Simulation summary

Calculations on a (11$\bar{2}$0)-oriented rhombohedral ordered AlP$_{0.4}$As$_{0.6}$ surface in R3m, No. 160 (8.0-Å-thick slab) with PBE yield a CBM depth below vacuum of 4.3 eV.

Calculations on a 2D slab of trigonal ZrSSe in P3m1, No. 156 (4 ML) with PBE+D3(BJ) (remark: doubtful) yield a CBM depth below vacuum of 5.3 eV.

Calculations on the (11-20) surface of Al2PAs in P3m1 (9.8 Å film) with HSE06@PBE yield a CBM depth below vacuum of 3.6 eV.

With SCAN, we obtain for a (11$\bar{2}$0)-oriented trigonal ordered Mg$_{0.5}$Zn$_{0.5}$S$_{0.5}$Se$_{0.5}$ surface in P3m1, No. 156 (6.1-Å-thick slab) a CBM depth below vacuum of 3.2 eV.